α-cristobalite SiO2(101) with 4.9 single Si-OH groups per nm², reaction O-Fe(C5H5)* + NH3 → O-Fe(NH2)* + CpH (co-reactant's ligand exchange; following O-H* + FeCp2 → O-Fe(C5H5)* + CpH; the grafted Fe is bonded to one O and one OH of the surface), 1.63 nm² supercell by transition-state theory on rev-vdW-DF2//r2SCAN+rVV10 (remark: r2SCAN+rVV10 missed its lab check on barriers; a lower path may exist; the products lie above the transition state) -> log10 of the rate constant in s⁻¹ from the adsorbed state at 400 °C 2.7